[r²SCAN] orthorhombic CdHg4SeTe4(100) slab (Imm2, #44), 9.1 Å thick film: calculated band gap = 0.86 eV
[SOGGA11] rhombohedral LiLuS2 (lithium lutetium sulfide) (R-3m, #166), neutral vacant lithium site (Va_Li), supercell size: 28 atoms, reference: pure elements (remark: doubtful: it includes the strain energy of another functional's geometry): formation energy = 3.25 eV
[MACE-MPA-0 (machine-learned potential)] L12 Ni3Fe (Pm-3m, #221), iron-site niobium (Nb_Fe), 1/8 substitution: substitution energy = -0.24 eV
[GGA-PBEsol] tetragonal TiTaV2Ge2 (titanium tantalum vanadium germanide) (P4mm, #99), tantalum-site lead (Pb_Ta), 1/4 substitution: substitution energy = 4.04 eV
[HSE] hexagonal ScS (scandium sulfide) (P63/mmc, #194), (10-10)-oriented surface, 6.1 Å thick film: work function = 3.50 eV
[PET-MAD-S 1.6 (machine-learned potential)] monoclinic InGa3AsSb3 (Cm, #8): lowest optical phonon at the zone centre (negative if imaginary) = 28.62 cm⁻¹
[HSE] tetragonal CoNi5 intermetallic (P4/mmm, #123), (110)-oriented surface, 6.9 Å thick film (remark: doubtful: the run may have ended in a false, metastable or unconverged electronic or spin state): density of states within about 0.2 eV of the Fermi level = 0.173 states/eV per atom, spin polarisation near the Fermi level = -4.58 %, largest spin moment on one atom = 2.251 μB
[optPBE-vdW] CuB2C8N8, isolated sheet: electron affinity = 8.22 eV
[PET-OMat-S+D3(BJ) (machine-learned potential)] HfTiSnS6 (Cm): volume = 21.0 Å³/atom
[HSE12s] orthorhombic ordered SnSe1.5Te0.5 (Pmn21, #31), isolated sheet, N = 2 layers: calculated smallest direct gap = 0.490 eV
[OFR2] Nb5Si3 (Fmmm), As substituting for Si (9-fold site), 1 in 12: density of states within about 0.4 eV of the Fermi level = 0.456 states/eV per atom
[r²SCAN] Cr5Co (Cmmm) (remark: doubtful: it includes the strain energy of another functional's geometry): formation energy = 0.15 eV/atom
[N12] ScGeTe3, tellurium-site selenium (Se_Te) (next to 3 Ge and 3 Sc) in a sheet, 1/12 substitution: density of states within about 0.4 eV of the Fermi level = 0.463 states/eV per atom
[HSE] Ni2SnO4 (Fd-3m): largest spin moment on one atom = 1.713 μB
[TM] hexagonal CaPt4Al6 intermetallic (P-6m2, #187): density of states within about 0.4 eV of the Fermi level = 0.373 states/eV per atom
[r²SCAN] rhombohedral Y3Pd2 intermetallic (R-3, #148), yttrium-site scandium (Sc_Y) (10-fold site), 1/18 substitution: lattice constant a = 8.719 Å, lattice constant c = 16.59 Å, mean distance from the doped site to its 10 nearest neighbours = 3.130 Å, change in volume per atom = -1.052 %
[MACE-MPA-0 (machine-learned potential)] orthorhombic Co6GaAl5 intermetallic (Cmmm, #65), (010)-oriented surface, 12.0 Å thick film: surface energy = 2.09 J/m2
[GGA-PBEsol] Tl2Cr2PbO8 (R-3m), neutral Cr-on-Tl antisite, 26-atom cell, from the pure elements: formation energy = 1.30 eV
[GGA-PBEsol] Y3C (yttrium carbide), film, in (11-20) orientation,, roughly 7 Å in thickness, outermost Y sites occupied by Sc: work function = 2.95 eV
[r2SCAN+rVV10] tetragonal SnCr2Te4 (tin chromium telluride) (I41/amd, #141), neutral vacant tin site (Va_Sn), supercell size: 28 atoms, reference: pure elements (remark: doubtful: it includes the strain energy of another functional's geometry): formation energy = -0.01 eV
[HSE] HfTiZnGa (I-4m2), neutral Zn-on-Ti antisite, 32-atom cell, from the pure elements (remark: doubtful: it includes the strain energy of another functional's geometry): formation energy = 0.53 eV
[r²SCAN] monoclinic Ti6C3S2 (C2/m, #12): formation energy = -1.23 eV/atom
[TM] PtPd2Te4Se2 (Cm), S substituting for Se (next to 3 Pd), 1 in 6 (remark: doubtful: the average over energy may be far from the value at the Fermi level itself, and can even change the other way): density of states within about 0.4 eV of the Fermi level = 0.394 states/eV per atom
[r2SCAN+D3(BJ)] orthorhombic Ta3WS6Se2 (Imm2, #44), neutral vacant selenium site (Va_Se), 24 atoms per supercell: mean outward shift of the defect site's first shell of neighbours = 0.168 Å, largest shift of a host atom = 0.466 Å